Computed values

Cs2NiBr5 (space group I4mm), (100) surface, 15.0 Å film by r²SCAN => nearest-neighbor distance averaged over all atoms 2.717 Å, distance between the top and bottom atomic planes of the slab 14.68 Å, shortest interatomic distance 2.362 Å
Ag2HgSiSe4 (space group I-42m), (100) surface, 8.8 Å film by HSE06 => nearest-neighbor distance averaged over all atoms 2.379 Å, distance between the top and bottom atomic planes of the slab 9.085 Å, shortest interatomic distance 2.230 Å
Fr$_{2}$TaOCl$_{5}$(100) slab (space group #107), 3.5 Å thick by HSE06 => nearest-neighbor distance averaged over all atoms 2.540 Å, distance between the top and bottom atomic planes of the slab 3.400 Å, shortest interatomic distance 1.727 Å
MnCo$_{2}$Al, (110) slab, thickness ~10 Å, Zn replacing the outermost Al atoms by PBEsol => nearest-neighbor distance averaged over all atoms 2.389 Å, thickness between the outermost atoms 8.191 Å, distance from a substituent to the closest unsubstituted atom of the slab 2.444 Å